DFT results

[rVV10] VHf4S8Se2 (space group Cm), two-dimensional structure, 1 layer: density of states within about 0.2 eV of the Fermi level = 0.293 states/eV per atom, spin polarisation near the Fermi level = 92.67 %, largest spin moment on one atom = 1.071 μB
[r2SCAN+SOC] AlYMg (space group P63/mmc): density of states within about 0.2 eV of the Fermi level = 0.294 states/eV per atom
[HSE06 hybrid DFT] In3PdSc4, (110)-oriented slab, about 9 Å thick (on the ordered crystal's own axes), with Al for the outermost In: density of states within about 0.2 eV of the Fermi level = 0.477 states/eV per atom
[DFT-LDA] CrW (space group P4/nmm): density of states within about 0.2 eV of the Fermi level = 0.676 states/eV per atom, mean Fermi velocity = 3.748 10⁵ m/s
[DFT (PBEsol)] SrPdSb (space group I41md), (100) surface, 6.7 Å film (remark: doubtful): density of states within about 0.2 eV of the Fermi level = 0.688 states/eV per atom
[v2-sregTM] La2Mg (space group Cmcm): density of states within about 0.2 eV of the Fermi level = 1.234 states/eV per atom
[MGGAC] Bi2Ir (space group C2/m): density of states within about 0.2 eV of the Fermi level = 0.474 states/eV per atom
[vdW-DF2] Ta4CN3 (space group P-6m2), (11-20) surface plane, 7.4 Å film: density of states within about 0.2 eV of the Fermi level = 0.517 states/eV per atom
[r2SCAN+SOC] ZnIr2Sc3 (space group P4/mmm), (110) surface plane, 6.7 Å film (remark: doubtful): density of states within about 0.2 eV of the Fermi level = 0.646 states/eV per atom
[DFT (PBEsol)] GaNi2Y, (11-20)-oriented slab, about 12 Å thick (on the ordered crystal's own axes), with In for the outermost Ga: density of states within about 0.2 eV of the Fermi level = 0.702 states/eV per atom
[r2SCAN meta-GGA] RuPt5 (space group P4/mmm), (110) surface, 7.7 Å film: density of states within about 0.2 eV of the Fermi level = 1.316 states/eV per atom
[r2SCAN+SOC] Ga5PtRh4 (space group P4/mmm), (110) surface plane, 6.2 Å film: density of states within about 0.2 eV of the Fermi level = 0.494 states/eV per atom